pre-reactive complex for the protonolysis reaction Pt(OH)Cl(CO)2 + H2O → Pt(OH)2(CO)2 + HCl in the gas phase, spin multiplicity 1
functional: ωB97X-D3(BJ)
entropy minus the summed entropies of the isolated reactants, all at 1 bar and 298 K: -126.6 J/(mol K)
Hirshfeld charge of the first reactant fragment: 0.07 e

pre-reactive complex for gas-phase ligand exchange between Nb(CH3)3Cl2 and SiH3N(CH3)2 to give Nb(N(CH3)2)(CH3)2Cl2 and SiH3CH3, spin multiplicity 1
functional: ωB97X-D3(BJ)
entropy minus the summed entropies of the isolated reactants, all at 1 bar and 298 K: -211.8 J/(mol K)
Hirshfeld charge of the first reactant fragment: -0.13 e